Crystal & Space group & Case & Functional & Remark & Surface energy σ [J m-2] \\
\hline
tetragonal RbCs$_{2}$I$_{3}$ & I4/mmm & (110) face, 15.1 Å film & PBE+D3 & doubtful: it includes the strain energy of another functional's geometry & 0.14 \\
alumotantite (TaAlO$_{4}$) & - & (010) face, 5.6 Å film & AM05 & doubtful: it includes the strain energy of another functional's geometry & 0.99 \\
tetragonal Cu$_{2}$SrSb$_{2}$ & P4/nmm & (100) face, 9.0 Å film & r²SCAN & - & 0.66 \\
tetragonal ScYN$_{2}$ & P4/mmm & (110) face, 4.7 Å film & AM05 & doubtful: it includes the strain energy of another functional's geometry & 1.03 \\
hexagonal BiBaLi & P$\bar{6}$2m & (10$\bar{1}$0) face, 21.8 Å film & PET-OMat-S+D3(BJ) (machine-learned potential) & - & 0.65 \\
rhombohedral ordered Sc$_{0.5}$Al$_{0.5}$N & R$\bar{3}$m & (10$\bar{1}$0) face, 5.3 Å film & RPBE & doubtful: it includes the strain energy of another functional's geometry & 2.03 \\
Zr2IrAuSn2 & R3m & (11-20) surface, 4.5 Å film & GGA-PBE & doubtful: it includes the strain energy of another functional's geometry & 1.44 \\
half-Heusler PtTiGe & - & (110) face, 10.4 Å film & LDA & - & 2.29 \\